We ran HSE06 on AlGaSTeSe [P1] (remark: doubtful: it includes the strain energy of another functional's geometry) and found that its energy of mixing ΔE$_{mix}$ (reference states: GaAlSSe$_2$ and GaAlSTe$_2$, both in space group Cc) is 9.300 meV per atom.